Computed values

[PBEsol] Cu2InAlS4 (space group I-4): density ρ = 4.275 g/cm^3, avg. NN distance rNN = 2.299 Å, lattice constant a = 5.360 Å, lattice parameter c = 10.74 Å, average of the 4 shortest interatomic distances from the S site = 2.325 Å
[rev-vdW-DF2] PdReTe4 (space group P-3m1): density ρ = 8.751 g/cm^3, avg. NN distance rNN = 2.713 Å, lattice constant a = 3.954 Å, lattice parameter c = 11.26 Å, average of the 6 shortest interatomic distances from the Re site = 2.726 Å
[r²SCAN] Sc2TlP3 (space group P-6m2): density ρ = 5.197 g/cm^3, avg. NN distance rNN = 2.696 Å, lattice constant a = 3.832 Å, lattice parameter c = 9.732 Å, average of the 6 shortest interatomic distances from the Tl site = 2.852 Å
[PBEsol] La2HgGeO6 (space group P4/mmm): density ρ = 7.905 g/cm^3, avg. NN distance rNN = 2.127 Å, lattice constant a = 4.082 Å, lattice parameter c = 8.158 Å, average of the 6 shortest interatomic distances from the Hg site = 2.128 Å
[PBE] arsenic(III) oxide (space group P-3m1): density ρ = 5.518 g/cm^3, avg. NN distance rNN = 2.153 Å, lattice constant a = 3.552 Å, lattice parameter c = 5.448 Å, average of the 7 shortest interatomic distances from the As site = 2.274 Å [measured: As2O3 (arsenolite (cubic), Fd-3m): density = 3.865 g/cm³ (298 K)]
[PBE+D3(BJ)] ordered GaTe0.5Se0.5 (space group R3m) (remark: doubtful): density ρ = 5.287 g/cm^3
[PBE] Na2NiCoAs2 (space group P-4m2): density ρ = 4.786 g/cm^3, avg. NN distance rNN = 2.589 Å, lattice constant a = 3.965 Å, lattice parameter c = 6.919 Å, average of the 4 shortest interatomic distances from the Ni site = 2.383 Å
[PBE] ordered HfGe0.5Sn0.5 (space group P3m1): density ρ = 9.503 g/cm^3, avg. NN distance rNN = 2.874 Å, lattice constant a = 3.248 Å, lattice parameter c = 10.49 Å, mean distance between the Hf site and its first-shell neighbors = 2.963 Å
[PBEsol] CaAl2Pb2 (space group P-3m1): density ρ = 6.302 g/cm^3, avg. NN distance rNN = 2.883 Å, lattice constant a = 4.529 Å, lattice parameter c = 7.543 Å, average of the 4 shortest interatomic distances from the Pb site = 2.822 Å
[PBE] Ir2NiSi6 (space group Immm): density ρ = 7.598 g/cm^3, avg. NN distance rNN = 2.394 Å, lattice constant a = 3.974 Å, lattice parameter b = 5.629 Å, lattice parameter c = 11.95 Å, average of the 8 shortest interatomic distances from the Ir site = 2.468 Å
[r²SCAN] SnZnSSe (space group P4/mmm): density ρ = 5.660 g/cm^3, avg. NN distance rNN = 2.757 Å, lattice constant a = 3.899 Å, lattice parameter c = 5.696 Å, average of the 6 shortest interatomic distances from the Sn site = 2.787 Å
[LDA] TiWC2 (space group R-3m): density ρ = 10.81 g/cm^3, avg. NN distance rNN = 2.138 Å, lattice constant a = 3.024 Å, lattice parameter c = 14.89 Å, average of the 6 shortest interatomic distances from the Ti site = 2.134 Å